Calculated properties

compound	space group	case	functional	remark	result
gas-phase reaction AsH2(NEtMe) → AsH2 + NEtMe	-	-	r2SCAN-D4//PBE0-D3(BJ)	not checked against measurements	bond dissociation enthalpy at 298 K 196.9 kJ/mol
gas-phase reaction AlH2(N(CH3)2) → AlH(N(CH3)2) + H	-	-	PBE0-D3(BJ)	not checked against measurements	reaction enthalpy at 298 K 338.3 kJ/mol; reaction entropy at 298 K and 1 bar 122 J/(mol K)
amorphous In-Ga mixed oxide with a molar In-to-Ga ratio of 1:5	-	Ga atom (bonded to 4 O; 3.65 Å from the defect) at an O vacancy holding one H (charge -1; as H on metal; the missing O was bonded to 3 Ga; nearest metals Ga at 2.1 Å, Ga at 2.2 Å, Ga at 2.3 Å, Ga at 3.1 Å and Ga at 3.7 Å)	r²SCAN	such values missed their lab check; a learned potential made the glass; metals trap two of the electrons, and in HSE06 such forms are almost never as stable as charge +1; includes a lasting rearrangement of the glass	quadrupole coupling C_Q of ⁷¹Ga -16.8 MHz; field-gradient asymmetry η 0.79
clean (100)-oriented TiN surface	-	reaction MoO2Cl2 → MoO2Cl* + Cl* at a full inhibitor layer of bis(dimethylamino)dimethylsilane (bound by SiMe2(NMe2)2 → SiC4H12N* + C2H6N*; 1.1 per nm²), less one molecule per cell,, A = 1.78 nm² per cell	r2SCAN+rVV10	its electronic state is in doubt	Bader charge of the reacting Ti atom at the transition state 1.90 e; Bader charge of the reacting Mo atom at the transition state 1.69 e; Bader charge of the reacting Cl atom at the transition state -0.74 e
dissociation of adsorbed CF2O into adsorbed CF2 and O on Ir(211)	-	-	harmonic transition-state theory on r2SCAN+rVV10//rev-vdW-DF2	the same calculation in rev-vdW-DF2 missed its lab check on barriers	log10 of the forward rate constant in s⁻¹ (200 °C) 4.0; log10 of the forward rate constant in s⁻¹ (300 °C) 5.5; log10 of the forward rate constant in s⁻¹ (400 °C) 6.6; log10 of the backward rate constant in s⁻¹ (300 °C, per site at unit coverages) 0.0; log10 of the reaction probability per collision from the gas (300 °C) -0.3
zinc-blende SiC (3C, F-43m) containing 7.6×10²⁰ Bi atoms/cm³ in place of 1.56% of the Si atoms	-	neutral dopants on a regular lattice, r2SCAN cell of the dopant-free crystal, SOC off	TASK on r2SCAN geometries	not checked against measurements	Fermi level above the conduction band edge (undoped host with as many electrons in rigid bands) 0.450 eV; density of states at the Fermi level (undoped host with as many electrons in rigid bands) 2.7e+21 per eV per cm³
amorphous Al2O3 with 7.2 OH per nm²	-	Mo(CO)6 adsorbed on a full inhibitor layer of pivalic acid (bound by tBuCOOH + OH* → C5H9O2* + H2O; 3.6 per nm²), less one molecule per cell,, 1.11 nm² cell	transition-state theory on ωB97M-V//r2SCAN+rVV10	not checked against measurements; one patch of a glass that a learned potential made; the slab has a lower form; with estimated vibrations	Arrhenius activation energy of molecular desorption (250 °C) 0.45 eV; log10 of the rate constant of molecular desorption in s⁻¹ (150 °C) 11.0; log10 of the rate constant of molecular desorption in s⁻¹ (250 °C) 12.1; log10 of the rate constant of molecular desorption in s⁻¹ (350 °C) 12.8
H2O/2OH defect from one additional water molecule in amorphous In-Ga-Zn-O (cation composition 1:3:2)	-	mean over sites beside voids, Fermi level at the conduction band minimum, against water vapour	HSE06	a learned potential made the glass; not checked against measurements, and a related check on crystals missed; without dispersion	formation energy (charge 0, as two hydroxyls) -0.77 eV; formation energy (charge 0, as a whole molecule) -0.27 eV
H-precovered Ru(0001) (10.1 H per nm²) with adsorbed Ru(CO)5	-	in-plane cell area 1.59 nm²	rev-vdW-DF2	this method missed its lab check on clean surfaces; a ligand is bound by another atom than usual; an adsorbed state may be short-lived; it may split as it lands; the search may have missed a lower arrangement of the layer	adsorption energy (negative if bound) -3.80 eV
monoclinic HfO2	P21/c, #14	v_{O} center, charge +1, spin 1/2, on the O site with 3 Hf at a mean 2.08 Å, about C1 symmetry, nucleus: O with 4 Hf at 2.11 to 2.29 Å, 6.03 Å from the atom with the most spin	r2SCAN on HSE06 geometries	-	quadrupole coupling eQVzz/h of ¹⁷O -1.04 MHz; net spin on the atom (in its Voronoi cell) 0.011 electrons
the aqueous cleavage of the Ge-Sn bond of GeH2(OH)-SnH3 (a cluster model of GeSn) by HF2⁻	-	3 further explicit waters, etchant at 1 mol/L, direct path with no adduct	ωB97M-V/SMD//B3LYP-D4	this method missed its lab check	electronic energy of the reactant complex relative to the separated reactants -35.4 kJ/mol; electronic energy of the first intermediate relative to the separated reactants (with the bond broken and a new group on the center) 31.6 kJ/mol; electronic energy of the second transition state relative to the separated reactants (Ge-F forms and H transfer) 36.2 kJ/mol; electronic energy of the second intermediate relative to the separated reactants (with the bond broken and a new group on the center) 26.4 kJ/mol; electronic energy of the third transition state relative to the separated reactants (H transfer) 48.7 kJ/mol; electronic energy of the product complex relative to the separated reactants -44.0 kJ/mol
a-In–Ga–Zn–O with cation ratio In:Ga:Zn = 3:1:2	-	Ga atom (bonded to 5 O at 1.86 to 2.06 Å), undefected host, quenched structure no. 3	HSE06 on r2SCAN geometries	such values missed their lab check; a learned potential made the glass	quadrupole coupling C_Q of ⁷¹Ga -18.1 MHz